Simulation summary

compound, symmetry, case, functional, remark, result
B-tantalum(V) oxide, -, "Pd_{Ta}, with the pure elements as reservoirs", hybrid DFT (HSE06), an unsure finite-size correction; a hybrid suits this metal reservoir poorly; not checked against measurements, "defect formation energy ΔH_D,q (q = -5, E_F = E_V) 26.82 eV"
ordered In0.25Al0.75As, "P-43m, No. 215", "Ba_{Al}, an ordered alloy, in the growth that favours it most, with chemical potentials relative to the elements of -2.64 eV for Ba and -1.1 eV for Al", r²SCAN with HSE06 band edges, not converged with the cell's size; not checked against measurements, "defect formation energy ΔH_D,q (q = -1, E_F = E_V) 4.04 eV; formation energy with the Fermi level at midgap 2.96 eV"